Calculated properties

V₇Fe₆ in R3̄m; r2SCAN; magnetic moment 0.7 μB per atom